Computed values

| compound | system | theory | remark | result |
|---|---|---|---|---|
| pristine ruthenium (0001) substrate | Si atom (bonded to 4 O) of intact adsorbed Si(OEt)4, coverage 0.99 per nm² | PBEsol ΔSCF on r2SCAN+rVV10 geometries | not checked against measurements; the hole is probably overscreened in this small cell | core-level Si 2p3/2 binding-energy shift (relative to Si bonded to 4 O in gaseous Si(OEt)4, after adding the adsorbate-free surface's work function) 1.01 eV |
| pristine iridium (111) substrate | Si atom (in SiH; bonded to H, and to 3 Ir of the surface) of reacted SiH2 (split into SiH (on Ir) and H (on Ir)), coverage 0.98 per nm² | r2SCAN ΔSCF on r2SCAN+rVV10 geometries | not checked against measurements; other products may be lower | Si 2p3/2 chemical shift from silicon bonded to 2 H in the free SiH2 molecule, vacuum-referenced by adding the adsorbate-free surface's work function -3.24 eV; initial-state component of the Si 2p3/2 XPS chemical shift with respect to Si coordinated by 2 H in gaseous SiH2, after addition of the adsorbate-free substrate's work function 1.04 eV; relaxation contribution to the Si 2p3/2 chemical shift relative to Si bonded to 2 H in the free SiH2 molecule, after addition of the adsorbate-free substrate's work function -4.28 eV |